First-principles data

Task: estimate the r2SCAN+rVV10 result for an isolated slab with 6 metal-atom layers built from bulk P21/c HfO2 in the (001) orientation (at -3% biaxial strain, bare) (remark: not checked against measurements).
Answer: in-plane stress σ along the 4.93 Å cell vector (bulk reference at the same strain, + tensile, − compressive) -14.52 GPa, in-plane stress σ orthogonal to the 4.93 Å cell vector (bulk reference at the same strain, + tensile, − compressive) -13.69 GPa, σ12 magnitude for bulk material strained to match the film (axis 1 along the 4.93 Å cell edge, axis 2 in-plane) 0.00 GPa, tensile surface stress along the 4.93 Å in-plane lattice vector (compression negative) 4.24 N/m, surface stress perpendicular to the 4.93 Å cell edge (tensile positive) 6.20 N/m and magnitude of the surface shear stress along the 4.93 Å cell edge 5.49 N/m